DFT (r2SCAN) gives Fe2Ni2Pd2Pt (C2/m) a mean Bader basin volume (Fe) of 10.2 Å³, a mean Bader basin volume (Ni) of 11.3 Å³, a mean Bader basin volume (Pd) of 15.3 Å³ and a mean Bader basin volume (Pt) of 18.1 Å³.

r2SCAN+rVV10 gives UI3Cl (C2/m) a mean Bader basin volume (U) of 21.2 Å³, a mean Bader basin volume (I) of 45.5 Å³ and a mean Bader basin volume (Cl) of 33.8 Å³.

DFT (r2SCAN) gives Ni4SnSe8 (F-43m) a mean Bader basin volume (Ni) of 11.0 Å³, a mean Bader basin volume (Sn) of 22.4 Å³ and a mean Bader basin volume (Se) of 26.5 Å³.

DFT (r2SCAN) gives Ca2Pd9Ga3 (C2/c) a mean Bader basin volume (Ca) of 12.6 Å³, a mean Bader basin volume (Pd) of 18.7 Å³ and a mean Bader basin volume (Ga) of 13.0 Å³.

r2SCAN+rVV10 predicts that RaPb3Cl8 (Pm-3m) has a mean Bader basin volume (Ra) of 29.3 Å³, a mean Bader basin volume (Pb) of 23.9 Å³ and a mean Bader basin volume (Cl) of 30.4 Å³.

DFT (r2SCAN) gives MgMnHfSe4 (Imma) a mean Bader basin volume (Mg) of 7.0 Å³, a mean Bader basin volume (Mn) of 12.6 Å³, a mean Bader basin volume (Hf) of 13.4 Å³ and a mean Bader basin volume (Se) of 34.8 Å³.

DFT (r2SCAN) gives Zr2Fe3Cu (P63/mmc) a mean Bader basin volume (Zr) of 14.7 Å³, a mean Bader basin volume (Fe) of 14.8 Å³ and a mean Bader basin volume (Cu) of 14.9 Å³.

r2SCAN+U gives BaCu(SeO3)2 (P21/c) a mean Bader basin volume (Ba) of 24.2 Å³, a mean Bader basin volume (Cu) of 10.4 Å³, a mean Bader basin volume (Se) of 17.4 Å³ and a mean Bader basin volume (O) of 14.5 Å³.

DFT (r2SCAN) predicts that Sr5Au3 (I4/mcm) has a mean Bader basin volume (Sr) of 24.4 Å³ and a mean Bader basin volume (Au) of 46.8 Å³.

DFT (r2SCAN) predicts that Ti2V2Pd (I4/mmm) has a mean Bader basin volume (Ti) of 11.5 Å³, a mean Bader basin volume (V) of 14.7 Å³ and a mean Bader basin volume (Pd) of 21.3 Å³.

r2SCAN+rVV10 gives Tl3Sn2TaSe6 (C2/m) a mean Bader basin volume (Tl) of 29.9 Å³, a mean Bader basin volume (Sn) of 22.2 Å³, a mean Bader basin volume (Ta) of 14.2 Å³ and a mean Bader basin volume (Se) of 29.7 Å³.

r2SCAN+U gives GdVF6 (Fm-3m) a mean Bader basin volume (Gd) of 15.0 Å³, a mean Bader basin volume (V) of 7.8 Å³ and a mean Bader basin volume (F) of 16.9 Å³.

r2SCAN+rVV10 gives Y5GaSe5 (C2/m) a mean Bader basin volume (Y) of 15.8 Å³, a mean Bader basin volume (Ga) of 34.2 Å³ and a mean Bader basin volume (Se) of 35.0 Å³.

DFT (r2SCAN) gives La2Mg15In2 (R-3m) a mean Bader basin volume (La) of 30.2 Å³, a mean Bader basin volume (Mg) of 13.3 Å³ and a mean Bader basin volume (In) of 41.2 Å³.

DFT (r2SCAN) gives La3OsO8 (P-1) a mean Bader basin volume (La) of 18.0 Å³, a mean Bader basin volume (Os) of 9.4 Å³ and a mean Bader basin volume (O) of 13.0 Å³.

DFT (r2SCAN) gives La11Mn3C18 (R-3) a mean Bader basin volume (La) of 21.5 Å³, a mean Bader basin volume (Mn) of 16.6 Å³ and a mean Bader basin volume (C) of 13.8 Å³.

r2SCAN+rVV10 gives CePrGeBr2 (P3m1) a mean Bader basin volume (Ce) of 22.7 Å³, a mean Bader basin volume (Pr) of 22.3 Å³, a mean Bader basin volume (Ge) of 35.8 Å³ and a mean Bader basin volume (Br) of 39.4 Å³.

DFT (r2SCAN) gives YFe4Ni8 (I4/mmm) a mean Bader basin volume (Y) of 13.8 Å³, a mean Bader basin volume (Fe) of 11.2 Å³ and a mean Bader basin volume (Ni) of 12.8 Å³.

DFT (r2SCAN) predicts that LiPt2Al (I4/mmm) has a mean Bader basin volume (Li) of 2.8 Å³, a mean Bader basin volume (Pt) of 22.9 Å³ and a mean Bader basin volume (Al) of 4.8 Å³.

DFT (r2SCAN) gives Ga4GeS4 (Pa-3) a mean Bader basin volume (Ga) of 14.7 Å³, a mean Bader basin volume (Ge) of 25.2 Å³ and a mean Bader basin volume (S) of 26.8 Å³.

r2SCAN+rVV10 gives TlCaPO4 (P21/m) a mean Bader basin volume (Tl) of 30.5 Å³, a mean Bader basin volume (Ca) of 12.0 Å³, a mean Bader basin volume (P) of 2.8 Å³ and a mean Bader basin volume (O) of 16.0 Å³.

r2SCAN+rVV10 gives Sb7O6F9 (Aem2) a mean Bader basin volume (Sb) of 19.7 Å³, a mean Bader basin volume (O) of 15.2 Å³ and a mean Bader basin volume (F) of 14.3 Å³.

DFT (r2SCAN) predicts that SrCPH6I3 (Pm) has a mean Bader basin volume (Sr) of 20.6 Å³, a mean Bader basin volume (C) of 14.5 Å³, a mean Bader basin volume (P) of 8.9 Å³, a mean Bader basin volume (H) of 8.7 Å³ and a mean Bader basin volume (I) of 58.1 Å³.

DFT (r2SCAN) gives ZrVIr (Amm2) a mean Bader basin volume (Zr) of 14.3 Å³, a mean Bader basin volume (V) of 13.6 Å³ and a mean Bader basin volume (Ir) of 21.8 Å³.